When Y5Zn intermetallic (P4/mmm) is calculated with PET-OMAD-S (machine-learned potential), the bulk modulus B is 41 GPa. When ZnSbTe2Cl (C2/m) is calculated with GGA-PBEsol, the bulk modulus B is 33 GPa. We ran rVV10 on CoIn4 intermetallic (Pm-3m) and found that its bulk modulus B is 53 GPa. We ran GGA-PBEsol on Cs2TlCl5 (I4mm) and found that its bulk modulus B is 10 GPa. We ran GGA-PBEsol on Ba3RuFe2O9 (barium ruthenium iron oxide) (P-3m1) and found that its bulk modulus B is 158 GPa. We ran SG4 on ordered Ti3Te0.5Se0.5 (Pm-3) and found that its bulk modulus B is 126 GPa. We ran PET-MAD-S 1.6 (machine-learned potential) on Ti3Pd4Sb4 (titanium palladium antimonide) (I-42m) and found that its bulk modulus B is 104 GPa. We ran HSE06 hybrid DFT on Ba3Be3AsP2H3 (R3) and found that its bulk modulus B is 60 GPa. When FeAlGe (iron aluminum germanide) (P4/nmm) is calculated with GGA-PBEsol, the bulk modulus B is 143 GPa. When ordered ZnS0.2Se0.4Te0.4 (I-4m2) is calculated with PET-OMAD-S (machine-learned potential), the bulk modulus B is 58 GPa. When Cs2CaZn2S4 (cesium calcium zinc sulfide) (C2/m) is calculated with GGA-PBEsol, the bulk modulus B is 32 GPa. We ran PET-MAD-S 1.6 (machine-learned potential) on Ti2Mo5 (R-3m) and found that its bulk modulus B is 174 GPa. When InAlGa3BP6 (Cm) is calculated with MACE-MPA-0 (machine-learned potential), the bulk modulus B is 81 GPa. We ran MACE-MPA-0 (machine-learned potential) on Ba2ScO4 (barium scandium oxide) (I4/mmm) and found that its bulk modulus B is 85 GPa. We ran PET-MAD-S 1.6 (machine-learned potential) on B3NPAs (Cm) and found that its bulk modulus B is 173 GPa. We ran GGA-PBEsol on Ba4Mg4Si3Ge (Pm) and found that its bulk modulus B is 38 GPa. We ran MACE-MPA-0 (machine-learned potential) on TiV2Nb2Cr2 intermetallic (C2/m) and found that its bulk modulus B is 167 GPa. When BaPtAuBiSb (P21/m) is calculated with PET-OMat-S (machine-learned potential), the bulk modulus B is 65 GPa. When MgZn6O7 (magnesium zinc oxide) (R3m) is calculated with MACE-MPA-0 (machine-learned potential), the bulk modulus B is 128 GPa. When LuHOSe (P2_1/m) is calculated with MACE-MPA-0+D3(BJ) (machine-learned potential), the bulk modulus B is 65 GPa. When BaMgAuAg intermetallic (R3m) is calculated with GGA-PBEsol, the bulk modulus B is 42 GPa. We ran GGA-PBEsol on SrInAlTe4 (strontium indium aluminum telluride) (P4/nbm) and found that its bulk modulus B is 25 GPa. We ran PET-MAD-S 1.6 (machine-learned potential) on BaPtZn intermetallic (P6_3/mmc) and found that its bulk modulus B is 56 GPa. When Mg2Pb3S4Se (R-3m) is calculated with GGA-PBEsol, the bulk modulus B is 64 GPa.